## CsZr3RuSb3 in No. 176
r2SCAN+rVV10 results
average volume per atom: 32.0 Å³/atom

## Cs2ZnSiTe4 in No. 13
r2SCAN+rVV10 results
average volume per atom: 39.1 Å³/atom